Simulation summary

Calculations on tungsten on the tantalum site in monoclinic TaNbNi2Al4 (No. 8) (sublattice concentration 1/4) with DFT-PBEsol yield a density of states within about 0.4 eV of the Fermi level of 0.715 states/eV per atom.
With DFT-PBEsol, we obtain for a neutral niobium-on-hafnium antisite defect in tetragonal HfZr3NbN5 (No. 107) (simulation box of 50 atoms) (remark: doubtful: the cells may differ in a second way, such as a distortion that only some of them made, so their differences needn't come from the stated change) a density of states within about 0.4 eV of the Fermi level of 0.350 states/eV per atom.
With DFT-PBEsol, we obtain for manganese on the molybdenum site in cubic MoFe4Pt (No. 216) (sublattice concentration 1/4) (remark: doubtful) a density of states within about 0.4 eV of the Fermi level of 0.957 states/eV per atom, a spin polarisation near the Fermi level of 5.00 %, a net spin moment of the cell of 28.91 μB and a largest spin moment on one atom of 3.138 μB.
Calculations on tetragonal Pd2CuSn (No. 123) with SCAN+rVV10 yield a density of states within about 0.4 eV of the Fermi level of 0.383 states/eV per atom.
Calculations on aluminum on the platinum site in cubic Pt3In8Ga (No. 221) (sublattice concentration 1/6) with DFT-PBEsol yield a density of states within about 0.4 eV of the Fermi level of 0.333 states/eV per atom.
Calculations on a neutral calcium-on-platinum antisite defect in hexagonal CaPt3B (No. 187) (simulation box of 30 atoms) with DFT-r2SCAN yield a density of states within about 0.4 eV of the Fermi level of 0.300 states/eV per atom.
With vdW-DF3-opt1, we obtain for a neutral vanadium-site vacancy (site 4 of 7) in orthorhombic V13Pd3 (No. 38) (simulation box of 32 atoms) a density of states within about 0.4 eV of the Fermi level of 1.130 states/eV per atom.
With DFT-r2SCAN, we obtain for HfTiZr2O2 (Pm) a density of states within about 0.4 eV of the Fermi level of 0.325 states/eV per atom, a shear modulus (Hill average) of 104.4 GPa, a Young's modulus (Hill average) of 262.0 GPa, an energy of mixing from HfZrO and TiZrO in the P3m1 structure of 6.873 meV/atom, a Poisson's ratio (Hill average) of 0.255 and a longitudinal speed of sound in a polycrystal of 6.231 km/s.
Calculations on a neutral nickel-site vacancy (12-fold site) in hexagonal Ni7Cu2 (No. 189) (simulation box of 27 atoms) with SOGGA yield a density of states within about 0.4 eV of the Fermi level of 1.529 states/eV per atom, a spin polarisation near the Fermi level of -57.16 %, a net spin moment of the cell of 10.87 μB and a largest spin moment on one atom of 0.683 μB.
Calculations on a neutral titanium-site vacancy in tetragonal Ti2ZnSn (No. 123) (simulation box of 32 atoms) with DFT-r2SCAN yield a density of states within about 0.4 eV of the Fermi level of 0.751 states/eV per atom.
Calculations on a neutral titanium-site vacancy (next to 5 C and 1 N) in tetragonal Ti2NbC2N (No. 107) (simulation box of 30 atoms) with DFT-r2SCAN yield a density of states within about 0.4 eV of the Fermi level of 0.277 states/eV per atom.
With DFT-PBEsol, we obtain for indium on the tin site (site 2 of 6) in triclinic Sn3Ge4 (No. 1) (sublattice concentration 1/12) a density of states within about 0.4 eV of the Fermi level of 0.149 states/eV per atom.
With r2SCAN+rVV10, we obtain for tetragonal TiAl3 (No. 139) a density of states within about 0.4 eV of the Fermi level of 0.355 states/eV per atom.
With DFT-HSE06, we obtain for MgIrO4 (Pnc2) (remark: doubtful: the cells may be in different spin or electronic states, so their differences needn't come from the stated change) a density of states within about 0.4 eV of the Fermi level of 0.445 states/eV per atom.
With r2SCAN+SOC, we obtain for silver on the platinum site (6-fold site) in cubic Y6Pt13Ga4 (No. 229) (sublattice concentration 1/26) a density of states within about 0.4 eV of the Fermi level of 0.382 states/eV per atom.
Calculations on monoclinic HfWTi2O8 (No. 12) with r2SCAN+D3(BJ) yield a density of states within about 0.4 eV of the Fermi level of 0.297 states/eV per atom, a spin polarisation near the Fermi level of 73.44 % and a largest spin moment on one atom of 0.734 μB.
With AM05, we obtain for tetragonal YGeS (No. 139) a density of states within about 0.4 eV of the Fermi level of 0.374 states/eV per atom.
With DFT-r2SCAN, we obtain for tin on the antimony site in hexagonal Ca6PdSb2 (No. 189) (dopant: Sn, 16.7%) a density of states within about 0.4 eV of the Fermi level of 0.591 states/eV per atom.
Calculations on tungsten on the iron site in L12 Fe3Ga (sublattice concentration 1/24) with DFT (LDA) yield a density of states within about 0.4 eV of the Fermi level of 0.852 states/eV per atom, a spin polarisation near the Fermi level of -25.38 %, a net spin moment of the cell of 48.32 μB and a largest spin moment on one atom of 2.274 μB.
With DFT-PBEsol, we obtain for orthorhombic V3GaC (No. 63) a density of states within about 0.4 eV of the Fermi level of 0.679 states/eV per atom.
With DFT-PBEsol, we obtain for hexagonal Zr3CoRuSn3 (No. 190) a density of states within about 0.4 eV of the Fermi level of 0.575 states/eV per atom and an energy of mixing from Zr3Co2Sn3 and Zr3Ru2Sn3 in the P-62m structure of 6.629 meV/atom.
Calculations on a neutral copper-on-silicon antisite defect (site 1 of 2) in hexagonal Cu2Si (No. 189) (simulation box of 27 atoms) with DFT-r2SCAN yield a density of states within about 0.4 eV of the Fermi level of 0.253 states/eV per atom.
Calculations on gold on the copper site in hexagonal BaCuSn (No. 194) (sublattice concentration 1/8) with DFT-PBEsol yield a density of states within about 0.4 eV of the Fermi level of 0.736 states/eV per atom.
With HISS, we obtain for WC-type MoC a density of states within about 0.4 eV of the Fermi level of 0.147 states/eV per atom.
With optPBE-vdW, we obtain for germanium on the silicon site (next to 2 Ag and 1 Si) in monoclinic Y3Ag2Si4 (No. 12) (sublattice concentration 1/12) a density of states within about 0.4 eV of the Fermi level of 0.378 states/eV per atom.
With optB88-vdW, we obtain for cadmium on the tin site in hexagonal CaLaPt4Sn2 (No. 187) (sublattice concentration 1/8) a density of states within about 0.4 eV of the Fermi level of 0.482 states/eV per atom.
With r2SCAN+SOC, we obtain for monoclinic Y4SnSbSe2 (No. 10) a density of states within about 0.4 eV of the Fermi level of 0.269 states/eV per atom.
With DFT-r2SCAN, we obtain for Zr3TiO (Pm-3m) a density of states within about 0.4 eV of the Fermi level of 0.827 states/eV per atom.
Calculations on P substituting for C (site 1 of 2) in Nb4AlC3 (P63/mmc) (16.7% P) with optB88-vdW yield a density of states within about 0.4 eV of the Fermi level of 0.423 states/eV per atom.
With N12, we obtain for rhombohedral Ti4TaAl2C3 (No. 160) a density of states within about 0.4 eV of the Fermi level of 0.366 states/eV per atom.
With DFT-PBEsol, we obtain for a neutral tantalum-site vacancy (site 1 of 3) in triclinic Ta3WMo8 (No. 1) (simulation box of 24 atoms) a density of states within about 0.4 eV of the Fermi level of 0.672 states/eV per atom.
With TASK, we obtain for lead on the indium site in rock-salt InAs (sublattice concentration 1/16) a density of states within about 0.4 eV of the Fermi level of 0.481 states/eV per atom.